Crystal & System & Theory & Remark & Result \\
\hline
H-terminated Si₀.₅Ge₀.₅(100)-(2×1) (one H per dimer atom) after addition of 0.8 HCl per nm² & recoil ejection of Cl from the surface, kick along the outward normal to the Cl atom, which has 1 Cl-Si bond to the surface and is outermost, 1.22 nm² cell at 0 K & RPBE on r2SCAN geometries & not checked against measurements & vertical dissociation energy for removing a neutral chlorine atom at fixed geometry 3.92 eV \\
amorphous InGaZnO4 & O atom (bonded to 2 In and 2 Zn; 3.53 Å from the defect) at interstitial H (charge -1; as a hydroxyl; nearest metals Zn at 2.3 Å, In at 2.4 Å, Zn at 2.4 Å, Zn at 2.5 Å and Zn at 2.8 Å) & DFT-r2SCAN & not checked against measurements; a learned potential made the glass; it may ionize in a larger cell; metals trap two of the electrons, and in HSE06 such forms are almost never as stable as charge +1; includes a lasting rearrangement of the glass; without the cell's charged background, about 0.2 eV higher per unit of positive charge; with the core hole its sign may differ & initial-state oxygen 1s core-electron binding energy minus its mean value in the film without defects 0.25 eV; initial-state O 1s core-level binding energy shift relative to the same atom in the defect-free structure -0.01 eV \\